Simulation summary

With HSE, we obtain for HfTiO4 (space group P2/c) a calculated E$_{gap}$ of 4.35 eV. When HfTiO4 (orthorhombic, Pbcn) is measured, the optical gap is 3.42 eV (film, annealed, indirect allowed transition, XPS Hf:Ti 0.38:0.62, optical absorption).

With GGA-PBE, we obtain for substitutional zinc on the platinum site (Zn$_{\mathrm{Pt}}$) (site 3 of 4) in NbMoPt$_{4}$Si$_{6}$ (space group Pm) (site fraction 1/8) a mean density of states in a window of roughly ±0.4 eV centred on E$_{F}$ of 0.216 states/eV per atom.

With PBEsol+D3(BJ), we obtain for the (110) surface of chalcopyrite AgInS2 (space group I-42d) (6.2 Å film) an ionization potential of 5.90 eV.

With SevenNet-l3i5 (machine-learned potential), we obtain for the (11$\bar{2}$0) surface plane of Lu (space group P6$_{3}$/mmc) (10.5 Å thick layer) a surface energy σ of 0.77 J/m².